{"compound": "Rb₂MnBr₄", "space_group": "Fmmm, no. 69", "method": "GGA-PBEsol", "remark": "doubtful", "electron band mass [m_0]": 4.70}
{"compound": "PbTiGe₂O₇", "space_group": "C2, no. 5", "system": "lattice fixed to that of CaTiGe₂O₇", "method": "BEEF-vdW", "remark": "doubtful", "electron band mass [m_0]": 3.67}